First-principles data

NiPtCuAl (P4/nmm); DFT-PBEsol; resistivity at 300 K 5.9 μΩ cm
BaCuAs (P6$_{3}$/mmc); DFT-HSE06; calculated band gap 0.16 eV
TiSnTe (P4/nmm); r²SCAN+rVV10; volume 22.2 Å³ per atom
CdSb$_{2}$S$_{3}$I$_{2}$ (C2/m); r²SCAN+rVV10 (remark: or more); hole mass in the heaviest direction 50 mₑ